According to r²SCAN, Y substituting for Hf at the (011) twin boundary in monoclinic HfO2 (substituting for Hf 1.6 Å from the boundary plane, charge -1, one solute atom per 1.13 nm²) (remark: not checked against measurements; no finite-size charge correction; the two grains differ in potential) has a segregation energy relative to a substitutional site in bulk HfO2 (negative = favorable segregation) of -0.93 eV.